Calculated properties

[PBEsol on HSE06 geometries] β-trisilicon tetranitride, Ti(i) center, charge +1, spin 3/2, about S6 symmetry, nucleus: Si with 4 N at 1.72 to 1.76 Å, 3.47 Å from the atom with the most spin, mean of 6 alike (remark: the isotropic part lacks core polarization): ²⁹Si isotropic hyperfine coupling constant = -8.00 MHz, b(²⁹Si) (A∥ = a + 2b) = -0.34 MHz
[r2SCAN on HSE06 geometries] diamond cubic Si (Fd-3m), vacancy of Si, charge +1, spin 1/2, about D2d symmetry, nucleus: Si with 4 Si at 2.35 to 2.41 Å, 2.39 Å from the atom with the most spin, mean of 4 alike (remark: the ground state is unsure; may not be the lowest state of this charge; not fully relaxed; not the lowest state that a search found; the isotropic part lacks core polarization): ²⁹Si isotropic hyperfine coupling constant = 2.21 MHz, b(²⁹Si) (A∥ = a + 2b) = 0.69 MHz
[HSE] 4H-carborundum, O(C)–O(C) center, 4H polytype, charge -1, spin 1/2, on the hexagonal site of C and the hexagonal site of C, about C1 symmetry, nucleus: Si with 1 O at 1.86 Å and 3 C at 1.92 to 1.94 Å, with the most spin (remark: the isotropic part lacks core polarization): ²⁹Si isotropic hyperfine coupling constant = -264 MHz, b(²⁹Si) (A∥ = a + 2b) = -24.5 MHz